cubic Ti₂SrBaO₆ in Fm3̄m, No. 225, +3% biaxial strain in the (001) plane
functional: rigid-ion Morse (force field)
E_strain: 14.68 meV atom⁻¹
avg. in-plane stress (+ = tension): 6.025 GPa

monoclinic GeSnO₄ in P2₁/c, No. 14, +1.6% biaxial strain in the (001) plane, other dimensions held
functional: rigid-ion Morse (force field)
E_strain: 9.199 meV atom⁻¹
avg. in-plane stress (+ = tension): 8.297 GPa

InTlS₂-III, +2% biaxial strain in the (11-20) plane
functional: DFT (PBEsol)
E_strain: 4.764 meV atom⁻¹
avg. in-plane stress (+ = tension): 1.811 GPa

monoclinic GeSiO₄ in C2, No. 5, -4.5% uniaxial strain along [001]
functional: MACE-MPA-0 (machine-learned potential)
E_strain: 4.795 meV atom⁻¹
uniaxial normal stress (compression negative): -2.179 GPa

rhombohedral AlGaAs₂ in R3m, No. 160, -2.4% biaxial strain in the (0001) plane, other dimensions held
functional: GFN1-xTB (tight binding)
E_strain: 13.22 meV atom⁻¹
avg. in-plane stress (+ = tension): -4.102 GPa

rhombohedral AlScO₃ in R3m, No. 160, +2% uniaxial strain along [11-20], other dimensions held
functional: rigid-ion Morse (force field)
E_strain: 4.301 meV atom⁻¹
uniaxial normal stress (compression negative): 6.541 GPa

hexagonal NbLiS₂ in P6̄m2, No. 187, -1.5% biaxial strain in the (0001) plane
functional: SevenNet-0 (machine-learned potential)
E_strain: 2.295 meV atom⁻¹
avg. in-plane stress (+ = tension): -1.597 GPa

orthorhombic Zr₂SrBaO₆ in Amm2, No. 38, -1% biaxial strain in the (001) plane
functional: DFT (PBEsol)
E_strain: 3.023 meV atom⁻¹
avg. in-plane stress (+ = tension): -3.172 GPa

monoclinic Cd₅S₃Se₂ in Cm, No. 8, +1.5% biaxial strain in the (001) plane
functional: Stillinger-Weber (force field)
E_strain: 4.001 meV atom⁻¹
avg. in-plane stress (+ = tension): 1.648 GPa

Cd4HgSe2Te3 in Imm2, +1% biaxial strain in the (100) plane
functional: r2SCAN meta-GGA
E_strain: 1.382 meV atom⁻¹
avg. in-plane stress (+ = tension): 0.693 GPa

wurtzite InAs in P6₃mc, No. 186, -3% biaxial strain in the (0001) plane
functional: PET-OMAD-S (machine-learned potential)
E_strain: 18.12 meV atom⁻¹
avg. in-plane stress (+ = tension): -3.615 GPa

corundum-type In₂O₃, +0.5% biaxial strain in the (10-10) plane
functional: SevenNet-0 (machine-learned potential)
E_strain: 0.408 meV atom⁻¹
avg. in-plane stress (+ = tension): 0.984 GPa